DFT (LDA) predicts that MgPbO2 (P4mm) has a theoretical direct band gap of 2.346 eV.
Stillinger-Weber (force field) gives Cd3 S2 Te2 Zn1 (Cmm2) an isotropic aggregate V_S of 2.269 km/s and a Debye temperature from elastic constants of 249.0 K.
WC predicts that MgZnO2 (P3m1) has a theoretical electronic band gap of 1.67 eV. In the lab, Mg0.5Zn0.5O (alloy) shows a band gap of 4.5 eV (film, metastable solid solution).
DFT (PBE) predicts that the (111) surface plane of face-centered cubic Au (16.8 Å film) has an electron work function of 5.10 eV. Experimentally, it has a work function of 5.26 eV (fcc, single crystal, (111) face).
DFT (PBE) predicts that the (11-20) surface of PdTeSe (P3m1) (3.9 Å film) (remark: doubtful: it includes the strain energy of another functional's geometry) has a surface energy per unit area of 0.49 J/m².
DFT (PBEsol) predicts that the (100) surface of HfO2 (Pca21) (7.8 Å film) has an electron affinity of 3.17 eV. Experimentally, HfO2 (phase not stated) has an electron affinity of 2.5 eV.
MACE-MPA-0 (machine-learned potential) gives a neutral Si vacancy (site 2 of 2) in Ti2PtNiSi2 (Pmc21) (24-atom cell, from the pure elements) a formation enthalpy of 3.04 eV.
PET-OMAD-S (machine-learned potential) gives the (010) surface of TiRe (Cmmm) (4.6 Å film) a surface energy per unit area of 2.49 J/m².
RPBE predicts that the (010) surface plane of Mo1 W1 (Cmmm) (8.9 Å film) has a theoretical electronic band gap of 0.00 eV.
rSCAN predicts that a neutral Pd vacancy in BaPd2As2 (P2/m) (30-atom cell, from the pure elements) (remark: doubtful: it includes the strain energy of another functional's geometry) has a formation enthalpy of 0.72 eV.
WC gives the (010) surface plane of Ge1 Mo1 Si3 W1 (Amm2) (6.8 Å film) a mean density of states in a window of roughly ±0.2 eV centred on E_F of 0.680 states/eV per atom.
DFT (PBE) predicts that the (010) surface plane of Nb1 Sb2 Ta1 (Imm2) (7.4 Å film) has an electron work function of 4.47 eV.
DFT (PBE) predicts that In5P2As3 (R3m) (remark: without LO-TO splitting) has an ω_max(Γ) of 306 cm-1.
PW91 gives Mn_Ga (site 2 of 3) in Ga3 In1 N4 (P3m1) (16.7% Mn) a M_tot per cell of 3.978 μ_B and a maximum local spin moment of 3.905 μ_B.
PBE+D3(BJ) gives a sheet of WMoS4 (Pm) (4 layers) (remark: doubtful) an electron affinity of 4.33 eV.
PBE+D3(BJ) gives Nb1 S7 Se1 Ta1 W2 (Pm) a mean density of states in a window of roughly ±0.4 eV centred on E_F of 0.356 states/eV per atom and an enthalpy of mixing ΔH_mix from the Pmm2 end members TaNbW2Se8 and TaNbW2S8 of -3.142 meV atom⁻¹.
r2SCAN+SOC gives a (110) surface slab of F2 Sr1 (about 8 Å thick, with Pb for the outermost Sr) an electron affinity of 2.03 eV.
DFT (PBE) predicts that the (11-20) surface plane of Mg1 Se2 Zn1 (P3m1) (8.2 Å film) (remark: doubtful: it includes the strain energy of another functional's geometry) has a surface energy per unit area of 0.31 J/m².
DFT (PBE) gives P substituting for O (next to 2 Nb) in TaNbO5 (P2/m) (1 in 20) a M_tot per cell of 0.999 μ_B and a maximum local spin moment of 0.332 μ_B.
SCAN gives a neutral S vacancy (next to 2 Sn and 1 Zr) in a sheet of ZrSn2S6 (27-atom cell, from the pure elements) (remark: doubtful: it includes the strain energy of another functional's geometry) a formation enthalpy of 1.81 eV.
DFT (PBE) gives the (11-20) surface of rhombohedral Sb (R-3m) (8.7 Å film) an electron work function of 4.31 eV. Measurements on Sb (rhombohedral, R-3m) find a work function of 4.55 eV.
DFT (r2SCAN) predicts that Ti substituting for In in chalcopyrite CuInSe2 (I-42d) (1 in 8) (remark: doubtful: it includes the strain energy of another functional's geometry) has a substitution energy of -0.72 eV.
DFT (LDA) predicts that v_Si (q = 0) in Zn2SiO4-II (28-atom cell) has a M_tot per cell of 4 μ_B and a maximum local spin moment of 0.846 μ_B.
DFT (r2SCAN) predicts that the (010) surface plane of Ba1 Cs1 I3 (Pnma) (7.9 Å film) has a surface energy per unit area of 0.23 J/m².
DFT (LDA) gives the (110) surface plane of Pb5 S4 Se1 (I4/mmm) (5.9 Å film) an IP of 4.48 eV.
WC predicts that the (001) surface of Pt2Mo-type VNi2 (Immm) (3.8 Å film) has a theoretical electronic band gap of 0.00 eV.
DFT (PBEsol) gives the (11-20) surface of HfSiC2 (R3m) (6.6 Å film) an IP of 3.86 eV.
DFT (PBEsol) gives Ga2 In1 N3 (I-4m2) (under +2% of biaxial strain in the (001) plane (on the ordered crystal's own axes)) a unit-cell edge length a of 3.348 Å and a c-axis length of 13.74 Å.
AM05 gives K1 La1 O6 Ti1 Zr1 (I-4) a volume of 12.7 Å³/atom.
RPBE gives the (001) surface plane of Cu2 Ni1 Sn1 (Cmcm) (6.5 Å film) (remark: doubtful: it includes the strain energy of another functional's geometry) a surface energy per unit area of 0.81 J/m².
DFT (PBEsol) predicts that the (010) surface plane of monoclinic KO3Cl (11.2 Å film) has an IP of 6.76 eV.
SevenNet-l3i5 (machine-learned potential) predicts that the (001) surface plane of Cu2 Ni1 (I4/mmm) (5.3 Å film) has a surface energy per unit area of 1.46 J/m².